Simulation summary

| Compound | Symmetry | Functional | Energy of mixing ΔE_mix (reference states: Ba₅Se₄Te and Ba₅S₄Te, both in space group Immm) [meV/atom] |
|---|---|---|---|
| ordered BaSe₀.₆S₀.₂Te₀.₂ | Imm2 | HSE06 | 4.914 |